compound & theory & valence offset (film less substrate) [eV] & conduction offset (film less substrate) [eV] \\
\hline
Cu$_{2}$MgSiSe$_{4}$ (010) deposited on SrTa$_{2}$O$_{6}$ (101) & r2SCAN+rVV10 with HSE06 band edges & 1.95 & -0.74 \\